polar orthorhombic (Pca21) HfO2 with Lu on 6.25% of the cation sites and compensating vacancies on 1.56% of the O sites, stress-free, one quasi-random Hf30Lu2O63 cell, uniform polarization reversal with oxygen crossing the cation planes, through Pbcm | r²SCAN+rVV10 (remark: not checked against measurements) | activation barrier for ferroelectric switching: 168.5 meV per formula unit | relative energy of the reversed state (initial state = 0, dopants not redistributed): 2.5 meV per formula unit | P_s along c (ΔP/2): 67.3 μC/cm²
Yb-doped wurtzite AlN with Yb on 4.17% of cation sites, no applied stress, one quasirandom Al46Yb2N48 supercell, lowest-energy route found for polarity inversion of 48 f.u., path unconstrained | LDA (remark: not checked against measurements) | activation barrier for ferroelectric switching: 86.9 meV per formula unit
vacancy-compensated Ba-doped Pca2₁ Hf0.5Zr0.5O2, Ba on 3.12% of cation sites and vacancies on 1.56% of O sites, stress-free, one Zr16Hf15BaO63 SQS, homogeneous ferroelectric reversal, oxygen shifting across the cation planes via the Pbcm phase | r²SCAN+rVV10 (remark: not checked against measurements) | activation barrier for ferroelectric switching: 142.2 meV per formula unit | relative energy of the reversed state (initial state = 0, dopants not redistributed): 0.7 meV per formula unit | P_s along c (ΔP/2): 64.0 μC/cm²
polar orthorhombic HfO2 (space group 29) with a cation-site Ce fraction of 25%, no applied stress, one quasirandom Hf24Ce8O64 supercell, lowest-energy route found for polarity inversion of 32 f.u., path unconstrained | r²SCAN+rVV10 (remark: not checked against measurements) | activation barrier for ferroelectric switching: 19.2 meV per formula unit
polar orthorhombic Hf0.5Zr0.5O2 (space group 29) with a cation-site Ti fraction of 9.38%, unstressed, a single quasi-random Zr15Hf14Ti3O64 supercell, uniform P reversal in which polar and spacer layers trade places | HSE06 on r²SCAN+rVV10 geometries (remark: not checked against measurements; may be too low, as this method's own top may lie elsewhere; another path to the same state is lower) | activation barrier for ferroelectric switching: 17.6 meV per formula unit
polar orthorhombic (Pca21) HfO2 with Sr on 3.12% of the cation sites and compensating vacancies on 1.56% of the O sites, (111) film at 0% biaxial strain, one quasi-random Hf31SrO63 cell, uniform polarization reversal with oxygen crossing the cation planes, through Pbcm | LDA (remark: not checked against measurements) | activation barrier for ferroelectric switching: 158.9 meV per formula unit | relative energy of the reversed state (initial state = 0, dopants not redistributed): -0.2 meV per formula unit | P_s along c (ΔP/2): 65.4 μC/cm²
wurtzite Al0.67Sc0.33N:Zn (12.5% of cation sites) with compensating N vacancies (4.17% of N sites), zero pressure, single Al26Sc16Zn6N46 SQS realization, uniform (no nucleation or domain walls) switching through the layered hexagonal structure | LDA (remark: not checked against measurements) | activation barrier for ferroelectric switching: 26.4 meV per formula unit | relative energy of the reversed state (initial state = 0, dopants not redistributed): 21.5 meV per formula unit
wurtzite AlN with Zn on 16.7% of the cation sites and Hf on 16.7% of the cation sites, stress-free, one quasi-random Al32Zn8Hf8N48 cell, uniform polarization reversal through the layered hexagonal structure | LDA (remark: not checked against measurements) | activation barrier for ferroelectric switching: 130.8 meV per formula unit | relative energy of the reversed state (initial state = 0, dopants not redistributed): -8.4 meV per formula unit | P_s along c (ΔP/2): 121.2 μC/cm²
FE o-phase ZrO2 (Pca2_1) containing substitutional La (12.5% of cations, filling adjacent bc cation planes in turn) and compensating O vacancies (3.12% of O sites), unclamped Zr28La4O62 supercell, homogeneous polarization inversion via centrosymmetric Pbcm, O shifting across the cation planes | r2SCAN (remark: not checked against measurements; a more distorted form of the stress-free polar phase is lower; includes an atom's hop to another site) | activation barrier for ferroelectric switching: 177.3 meV per formula unit | relative energy of the reversed state (initial state = 0, dopants not redistributed): 35.3 meV per formula unit | P_s along c (ΔP/2): 70.1 μC/cm²
Ga-doped wurtzite Al0.83Sc0.17N with Ga on 50% of cation sites, no applied stress, one quasirandom Ga24Al16Sc8N48 supercell, lowest-energy route found for polarity inversion of 48 f.u., path unconstrained | HSE06 on r²SCAN+rVV10 geometries (remark: not checked against measurements) | activation barrier for ferroelectric switching: 87.7 meV per formula unit
wurtzite GaN co-doped with Sr (25% of cation sites) and Sn (25% of cation sites), zero pressure, single Ga24Sr12Sn12N48 SQS realization, uniform (no nucleation or domain walls) switching through the layered hexagonal structure | LDA (remark: not checked against measurements; a structure has almost no gap, so the k-mesh may be too coarse; an electronic state is unsure) | activation barrier for ferroelectric switching: 263.3 meV per formula unit | relative energy of the reversed state (initial state = 0, dopants not redistributed): -5.8 meV per formula unit
Lu-doped wurtzite AlN with Lu on 16.7% of cation sites, (0001) epitaxial film, -2% biaxial strain, alloy modeled by one Al40Lu8N48 SQS, polarization reversal of 48 formula units along the lowest path found without constraints | LDA (remark: not checked against measurements) | activation barrier for ferroelectric switching: 85.1 meV per formula unit
polar orthorhombic (Pca21) ZrO2 with uncompensated vacancies on 3.12% of the O sites, stress-free, Zr32O62 cell, uniform polarization reversal through the tetragonal structure | LDA (remark: not checked against measurements) | activation barrier for ferroelectric switching: 42.2 meV per formula unit | relative energy of the reversed state (initial state = 0, dopants not redistributed): 0.3 meV per formula unit | P_s along c (ΔP/2): 58.9 μC/cm²
wurtzite-type Al0.75Sc0.25N doped with beryllium on 4.17% of the cation sites and oxygen on 4.17% of the anion sites, zero pressure, single Al34Sc12Be2N46O2 SQS realization, uniform (no nucleation or domain walls) switching through the layered hexagonal structure | HSE06 on r²SCAN+rVV10 geometries (remark: not checked against measurements) | activation barrier for ferroelectric switching: 122.9 meV per formula unit
polar orthorhombic (Pca21) HfO2, film orientation (111), biaxial strain -2%, switching mode uniform, path via Pbcm with O through the cation planes | LDA (remark: not checked against measurements) | activation barrier for ferroelectric switching: 151.5 meV per formula unit | P_s along c (ΔP/2): 65.7 μC/cm²
Pca2_1 ZrO2:(Ga,Sc) with 6.25% Ga and 6.25% Sc on the cation sublattice and 3.12% charge-compensating V_O on the O sublattice, no applied stress, one quasirandom Zr28Ga2Sc2O62 supercell, lowest-energy route found for polarity inversion of 32 f.u., path unconstrained | r²SCAN+rVV10 (remark: not checked against measurements; the polar phase is strongly distorted) | activation barrier for ferroelectric switching: 43.8 meV per formula unit
polar o-phase HfO2:Ce (12.5% of cations) with the Ce atoms clustered on neighbouring sites, stress-free Hf28Ce4O64 supercell, uniform ferroelectric switching through the tetragonal phase | PBEsol (remark: not checked against measurements) | activation barrier for ferroelectric switching: 51.3 meV per formula unit | relative energy of the reversed state (initial state = 0, dopants not redistributed): 0.0 meV per formula unit | P_s along c (ΔP/2): 48.2 μC/cm²
wurtzite GaN with B on 4.17% of the cation sites, (0001) film at -2% biaxial strain, one quasi-random Ga46B2N48 cell, uniform polarization reversal through the layered hexagonal structure | LDA (remark: not checked against measurements) | activation barrier for ferroelectric switching: 638.3 meV per formula unit | relative energy of the reversed state (initial state = 0, dopants not redistributed): 0.0 meV per formula unit
Lu-doped wurtzite GaN with Lu on 16.7% of cation sites, (0001) film, +1% biaxial strain, Ga40Lu8N48 SQS cell, homogeneous polarization switching via the h-BN-like structure | r²SCAN+rVV10 (remark: not checked against measurements) | activation barrier for ferroelectric switching: 405.5 meV per formula unit | relative energy of the reversed state (initial state = 0, dopants not redistributed): 1.1 meV per formula unit | P_s along c (ΔP/2): 118.7 μC/cm²
wurtzite GaN co-doped with Zn (4.17% of cation sites) and Zr (4.17% of cation sites), zero pressure, single Ga44Zn2Zr2N48 SQS realization, uniform (no nucleation or domain walls) switching through the layered hexagonal structure | PBEsol (remark: not checked against measurements) | activation barrier for ferroelectric switching: 405.5 meV per formula unit | relative energy of the reversed state (initial state = 0, dopants not redistributed): 1.0 meV per formula unit | P_s along c (ΔP/2): 131.2 μC/cm²
Al,F-codoped polar orthorhombic HfO2 (Pca2₁) with Al on 6.25% of cation sites and F on 3.12% of anion sites, unstressed, a single quasi-random Hf30Al2O62F2 supercell, uniform P reversal in which polar and spacer layers trade places | HSE06 on r²SCAN+rVV10 geometries (remark: not checked against measurements; may be too low, as this method's own top may lie elsewhere) | activation barrier for ferroelectric switching: 33.7 meV per formula unit
Pca2_1 ZrO2:(Y,Si) with 12.5% Y and 6.25% Si on the cation sublattice and 3.12% charge-compensating V_O on the O sublattice, stress-free, one Zr26Y4Si2O62 SQS, homogeneous ferroelectric reversal, oxygen shifting across the cation planes via the Pbcm phase | HSE06 on r²SCAN+rVV10 geometries (remark: not checked against measurements) | activation barrier for ferroelectric switching: 195.0 meV per formula unit
wurtzite AlN with Mg on 8.33% of the cation sites and Zr on 8.33% of the cation sites, stress-free, one quasi-random Al40Mg4Zr4N48 cell, uniform polarization reversal through the layered hexagonal structure | LDA (remark: not checked against measurements) | activation barrier for ferroelectric switching: 120.4 meV per formula unit | relative energy of the reversed state (initial state = 0, dopants not redistributed): 3.1 meV per formula unit | P_s along c (ΔP/2): 123.8 μC/cm²
polar orthorhombic HfO2 (space group 29) with a cation-site Si fraction of 6.25%, no applied stress, one quasirandom Hf30Si2O64 supercell, single-domain homogeneous reversal by way of the T phase (P4_2/nmc) | PBEsol (remark: not checked against measurements; the tetragonal structure is distorted) | activation barrier for ferroelectric switching: 36.6 meV per formula unit | relative energy of the reversed state (initial state = 0, dopants not redistributed): 8.6 meV per formula unit | P_s along c (ΔP/2): 43.6 μC/cm²
polar orthorhombic Hf0.25Zr0.75O2 (space group 29) with a cation-site Ge fraction of 6.25%, unstressed, a single quasi-random Zr23Hf7Ge2O64 supercell, uniform P reversal in which polar and spacer layers trade places | HSE06 on r²SCAN+rVV10 geometries (remark: not checked against measurements; the band's highest image may be no saddle; may be too low, as this method's own top may lie elsewhere; another path to the same state is lower) | activation barrier for ferroelectric switching: 8.8 meV per formula unit
Sc-doped wurtzite AlN with Sc on 33.3% of cation sites, (0001) epitaxial film, -2% biaxial strain, alloy modeled by one Al32Sc16N48 SQS, polarization reversal of 48 formula units along the lowest path found without constraints | r2SCAN (remark: not checked against measurements) | activation barrier for ferroelectric switching: 65.4 meV per formula unit
vacancy-compensated Ca-doped Pca2₁ Hf0.5Zr0.5O2, Ca on 3.12% of cation sites and vacancies on 1.56% of O sites, Zr16Hf15CaO63 SQS (one configuration), (111) film strained biaxially by -3%, collective polarization reversal, o-t-o path | r2SCAN (remark: not checked against measurements) | activation barrier for ferroelectric switching: 33.5 meV per formula unit | relative energy of the reversed state (initial state = 0, dopants not redistributed): 27.2 meV per formula unit | P_s along c (ΔP/2): 50.0 μC/cm²
vacancy-compensated Al-doped Pca2₁ Hf0.5Zr0.5O2, Al on 6.25% of cation sites and vacancies on 1.56% of O sites, Hf15Zr15Al2O63 SQS (one configuration), (111) film strained biaxially by +1%, collective polarization reversal, o-t-o path | HSE06 on r²SCAN+rVV10 geometries (remark: not checked against measurements; the tetragonal structure is distorted) | activation barrier for ferroelectric switching: 43.8 meV per formula unit
Pca2_1 ZrO2:(La,Y) with 3.12% La and 3.12% Y on the cation sublattice and 1.56% charge-compensating V_O on the O sublattice, no applied stress, one quasirandom Zr30LaYO63 supercell, single-domain homogeneous reversal by way of the T phase (P4_2/nmc) | r2SCAN (remark: not checked against measurements) | activation barrier for ferroelectric switching: 35.8 meV per formula unit | relative energy of the reversed state (initial state = 0, dopants not redistributed): 25.1 meV per formula unit | P_s along c (ΔP/2): 45.6 μC/cm²
wurtzite Al0.75Sc0.25N with In on 12.5% of the cation sites, stress-free, one quasi-random Al30Sc12In6N48 cell, uniform polarization reversal through the layered hexagonal structure | LDA (remark: not checked against measurements) | activation barrier for ferroelectric switching: 120.9 meV per formula unit | relative energy of the reversed state (initial state = 0, dopants not redistributed): 6.6 meV per formula unit | P_s along c (ΔP/2): 117.3 μC/cm²
polar orthorhombic (Pca21) ZrO2 with Mg on 3.12% of the cation sites and compensating vacancies on 1.56% of the O sites, (111) film at +1% biaxial strain, one quasi-random Zr31MgO63 cell, uniform polarization reversal with the polar and spacer layers swapping roles | HSE06 on r²SCAN+rVV10 geometries (remark: not checked against measurements) | activation barrier for ferroelectric switching: 36.3 meV per formula unit
polar orthorhombic Hf0.5Zr0.5O2 doped with 6.25% Al (cation-site basis) with both compensating (1.56%) and uncompensated (1.56%) vacancies on the O sites, no applied stress, one quasirandom Hf15Zr15Al2O62 supercell, single-domain homogeneous reversal by way of the T phase (P4_2/nmc) | LDA (remark: not checked against measurements; the tetragonal structure is distorted) | activation barrier for ferroelectric switching: 64.0 meV per formula unit | relative energy of the reversed state (initial state = 0, dopants not redistributed): 54.4 meV per formula unit | P_s along c (ΔP/2): 53.3 μC/cm²